atomic H adsorbed on Si-terminated CoSi2(111) precovered with 0.7 iPr-dad per nm², 1.49 nm² cell, iPr-dad: 1,4-diisopropyl-1,4-diazabutadiene / rev-vdW-DF2 / shortest bond from adsorbate H to surface Co 1.60 Å / shortest bond from adsorbate H to surface Si 1.75 Å